tetragonal VMnC (P4/nmm, tetragonal), double counting: fixed, bands: pbesol, kelvin: 600 | PBEsol+DMFT at 600 K with a fixed double counting, paramagnetic | paramagnet's gap by DMFT 0.0 eV | paramagnet's largest lasting local moment along one axis by DMFT 2.55 μB | largest instantaneous local moment along one axis by DMFT 3.07 μB
tetragonal SrMgFe2 (I4/mmm, tetragonal) | r2SCAN meta-GGA (remark: the magnetic order is undecided) | net moment 1.32 μB per atom
triclinic CdBr2Cl3 (P-1, triclinic), (0 0 1) face | r²SCAN+rVV10 (remark: perhaps lowered by a distortion) | surface energy 0.19 J/m²
orthorhombic Tl2Sn2TaO5 (Cmmm, orthorhombic) | r2SCAN meta-GGA | energy of formation -1.57 eV per atom
tetragonal Cr6PdGa4 (I4/mmm, tetragonal) | r2SCAN meta-GGA | shear modulus 71 GPa | Young's modulus 161 GPa
monoclinic AlB3C3 (C2/m, monoclinic) | the RPA on formation and cohesion (on r²SCAN's orbitals) | cohesive energy by the RPA 6.02 eV per atom | formation energy by the RPA -0.12 eV per atom
NaTi2Se3 (P63/mmc), (10-12) surface | r2SCAN meta-GGA | surface energy 0.57 J/m²
monoclinic RuV2O7 (C2/m, monoclinic) | r²SCAN+rVV10 | density 3.87 g/cm³ | energy above competing phases 24 meV/atom | cohesive energy 5.75 eV/atom